amorphous SiO2 with 4.1×10¹⁴ OH/cm², reaction O-H* + RuO4 → O-RuO3(OH)* at a full inhibitor layer of (dimethylamino)trimethylsilane (bound by SiMe3(NMe2) + H* → SiC3H9* + C2H7N; 2.8 per nm²), less one molecule per cell,, 1.45 nm² supercell by r2SCAN+rVV10 (remark: one patch of a glass that a learned potential made; the slab has a lower form) → shorter active H-O distance in the transition state 1.10 Å, longer of the two H-O distances involved in the reaction at the transition state 1.38 Å, reacting Ru–O bond distance at the saddle point 2.24 Å